Simulation summary

r2SCAN run on Co2InSn [Fm-3m] finished: density = 9.73 g cm⁻³, energy relative to the most stable decomposition products = 197 meV atom⁻¹, cohesive energy Ec = 3.58 eV/atom, DOS at EF = 0.33 per eV per atom
r2SCAN run on α-Ti(0001) slab [P63/mmc] finished: γ_surf = 2.20 J/m2; vs experiment: Ti (P63/mmc): mean surface energy = 1.7 J/m²
G0W0 with spin-orbit coupling run on Sb3AsTe6 [P21/m] finished: theoretical band-gap energy = 0.28 eV
HSE06+D3 run on PdPS [P1], no spin finished: volume = 17.1 Å³/atom
r2SCAN run on PdFe2 [Fd-3m], Al(i) center finished: relaxation volume Ω_rel of an interstitial aluminum atom = 23.5 Å^3, change in total magnetic moment of the cell on adding one Al atom = -0.31 μ_B
r²SCAN+rVV10 run on SnZnCuAgTe4(110) slab [I-4] finished: γ_surf = 0.68 J/m2
r²SCANh run on Ga24GeSi7C8N24 [Cm] finished: theoretical band-gap energy = 3.73 eV
r2SCAN run on V2Sb [I4/mmm] finished: shear elastic modulus = 55 GPa, elastic modulus = 136 GPa